DFT results

α-GeTe [R3m] | PBEsol | elastic stiffness constant C33 54.5 GPa | elastic stiffness constant C44 40.9 GPa | elastic stiffness constant C66 44.1 GPa
bcc Li | vdW-DF2 | elastic stiffness constant C33 15.5 GPa
cubic Rb [Im-3m] | PBE+D3 | elastic stiffness constant C33 3.6 GPa | elastic stiffness constant C44 2.3 GPa | elastic stiffness constant C66 2.3 GPa; vs measured: C44 = 1.64 GPa (single crystal, 298 K)
B2 YMg | vdW-DF-cx | elastic stiffness constant C33 51.3 GPa